Simulation summary

crystal & case & method & normal translational energy E_n of Al at time 9.34 fs [eV] & normal translational energy E_n of Al at time 19.43 fs [eV] & normal translational energy E_n of Al at time 28.42 fs [eV] & normal translational energy E_n of Al at time 40.16 fs [eV] & normal translational energy E_n of Al at time 53.35 fs [eV] & normal translational energy E_n of Al at time 65.9 fs [eV] \\
\hline
pristine aluminum (100) surface & recoil ejection of Al from the surface, single trajectory, 4.473 eV recoil of the topmost Al atom along the outward surface normal, 8 Al–Al bonds to the substrate, cell area 1.27 nm², T = 0 K & r2SCAN molecular dynamics & 4.21 & 3.70 & 3.22 & 2.61 & 2.00 & 1.52 \\